Simulation summary

When Li4ScPd3 [P4mm] is calculated with r2SCAN, the density is 5.24 g/cm³, the energy above competing phases is 33 meV/atom, the cohesive energy is 3.30 eV/atom and the states at Fermi level is 0.30 per eV per atom.
When Ti2V(PO4)3 [R-3c] is calculated with r²SCAN+U, the volume is 12.3 Å³/atom.